crystal	symmetry	case	theory	remark	result
Si	-	Ta_i, net magnetization 2 μB (q = +1), 1 μB (q = 0)	HISS	the spin is unsure; such values missed their lab check	relaxation energy (charge +1, from the geometry of charge 0) 0.09 eV; Huang Rhys factor (charge +1, from the geometry of charge 0) 3.7; effective phonon energy (charge +1, along the +1/0 configuration coordinate) 25 meV; relaxation energy (charge 0, from the geometry of charge +1) 0.09 eV; Huang Rhys factor (charge 0, from the geometry of charge +1) 3.5; effective phonon energy (charge 0, along the +1/0 configuration coordinate) 25 meV
4H-SiC	P63mc	interstitial C, net spin 2 μB at charge 0 and 1 μB at charge -1, in a metastable form at charge 0	DD-r²SCAN	such values missed their lab check	relaxation energy (charge 0, from the geometry of charge -1) 1.12 eV; Huang Rhys factor (charge 0, from the geometry of charge -1) 25; effective phonon energy (charge 0, along the 0/-1 configuration coordinate) 43 meV; relaxation energy (charge -1, from the geometry of charge 0) 0.86 eV; Huang Rhys factor (charge -1, from the geometry of charge 0) 15; effective phonon energy (charge -1, along the 0/-1 configuration coordinate) 55 meV
m-HfO2	-	N_O–H_i center, O site with 3 Hf ligands, mean bond length 2.08 Å, net spin moment 1 μB when the charge is +3 and 0 μB when it is +2, metastable geometry at charge +3	HSE06	it has rearranged away from the named sites; one charge is never the lowest (negative U); the pair isn't bound at some charges; from an extrapolated curve; such values missed their lab check	relaxation energy (charge +3, from the geometry of charge +2) 1.22 eV; Huang Rhys factor (charge +3, from the geometry of charge +2) 29
β-Si3N4	-	Pt_Si, net magnetization 1 μB (q = -1), 0 μB (q = -2)	HSE06	the spin is unsure; such values missed their lab check	relaxation energy (charge -1, from the geometry of charge -2) 0.92 eV; Huang Rhys factor (charge -1, from the geometry of charge -2) 31; effective phonon energy (charge -1, along the -1/-2 configuration coordinate) 24 meV; relaxation energy (charge -2, from the geometry of charge -1) 0.80 eV; Huang Rhys factor (charge -2, from the geometry of charge -1) 29; effective phonon energy (charge -2, along the -1/-2 configuration coordinate) 22 meV
α-quartz SiO2	-	P_Si, net magnetization 0 μB (q = +1), 1 μB (q = 0)	HSE06	one charge is never the lowest (negative U); such values missed their lab check	relaxation energy (charge +1, from the geometry of charge 0) 3.77 eV; Huang Rhys factor (charge +1, from the geometry of charge 0) 89; effective phonon energy (charge +1, along the +1/0 configuration coordinate) 40 meV; effective phonon energy (charge 0, along the +1/0 configuration coordinate) 43 meV; emission width at 0 K (hole capture at charge 0) 0.85 eV
wurtzite GaN	P63mc	Mn on Ga's site, net spin 4 μB at charge 0 and 5 μB at charge -1	HISS	such values missed their lab check	relaxation energy (charge 0, from the geometry of charge -1) 0.71 eV; Huang Rhys factor (charge 0, from the geometry of charge -1) 11; effective phonon energy (charge 0, along the 0/-1 configuration coordinate) 60 meV; relaxation energy (charge -1, from the geometry of charge 0) 0.81 eV; Huang Rhys factor (charge -1, from the geometry of charge 0) 13; effective phonon energy (charge -1, along the 0/-1 configuration coordinate) 58 meV